Calculated properties

crystal & symmetry & system & functional & result \\
\hline
SnHfS$_{2}$Se$_{2}$ & Pm, No. 6 & - & PBE+D3(BJ) & formation energy per atom -0.9 eV per atom \\
TaSiC$_{2}$ & P6$_{3}$mc, No. 186 & - & RPBE & electronic DOS in a window of about ±0.2 eV centered on the Fermi energy 0.347 states/eV per atom \\
zabuyelite (Li$_{2}$CO$_{3}$) & - & neutral missing O atom (v$_{\mathrm{O}}$) (3-fold site), supercell size: 36 atoms & PBE & average outward movement of the atoms coordinating the defect site -0.241 Å; maximum displacement of a host atom from its unrelaxed position 0.241 Å \\
θ-Al$_{2}$O$_{3}$ & C2/m, No. 12 & neutral missing O atom (v$_{\mathrm{O}}$) (site 1 of 3), 30-atom cell, Al-rich growth conditions & PET-OMat-S (machine-learned potential) & formation energy 1.4 eV \\
LuYLa$_{2}$O$_{6}$ & P3m1, No. 156 & - & PBEsol & ε$_{s}$ 22 \\
ThCr2Si2-type Pd$_{2}$BaAs$_{2}$ & I4/mmm, No. 139 & (100) slab, film thickness 6.7 Å & PBE & electronic DOS in a window of about ±0.2 eV centered on the Fermi energy 0.530 states/eV per atom \\
Pt$_{2}$SrBaSb$_{6}$ & Amm2, No. 38 & (110) slab, film thickness 5.3 Å & PBE & ionization energy 3.6 eV \\
AlGaS$_{3}$ & Cm, No. 8 & - & PBEsol & cell volume per atom 19 Å³ per atom \\